Simulation summary

wurtzite ZnO(0001) slab between two CoAl(110) contacts held at equal potential, 8 cation planes thick, CsCl-type CoAl strained to fit the film, single domain, at the interface that the polarization points toward by r2SCAN+rVV10 (remark: not checked against measurements; an interface reacted) -> Zn(film)–Al(electrode) contacts per unit interface area 11.1 per nm², minimum Zn(film)–Al(electrode) interatomic distance d$_{min}$ 2.56 Å, average Zn(film)–Al(electrode) contact distance 2.66 Å, Zn(film)–Co(electrode) contacts per unit interface area 17.7 per nm², minimum Zn(film)–Co(electrode) interatomic distance d$_{min}$ 2.64 Å, average Zn(film)–Co(electrode) contact distance 2.78 Å